r²SCAN predicts that a magnesium-on-hafnium substitution (Mg_Hf) in monoclinic HfO2 (P21/c, No. 14) (net magnetization 0 μB (q = 0), 1 μB (q = -1)) (remark: one charge is never the lowest (negative U)) has a ΔQ in the one-dimensional configuration coordinate diagram (0/-1) of 5.75 amu^½ Å and a maximum displacement of any atom between the q = 0 and q = -1 geometries of 0.83 Å.

DD-r2SCAN predicts that hafnium in an interstitial position (Hf_i) in diamond cubic Si (net magnetization 2 μB (q = +2), 3 μB (q = +1)) (remark: the spin is unsure) has a ΔQ in the one-dimensional configuration coordinate diagram (+2/+1) of 0.97 amu^½ Å and a maximum displacement of any atom between the q = +2 and q = +1 geometries of 0.06 Å.

HSE gives interstitial H next to interstitial O in alpha-quartz SiO2 (P3221) (net spin 1 μB at charge 0 and 0 μB at charge -1, in a metastable form at charge -1) a ΔQ in the one-dimensional configuration coordinate diagram (0/-1) of 3.21 amu^½ Å and a maximum displacement of any atom between the q = 0 and q = -1 geometries of 0.55 Å.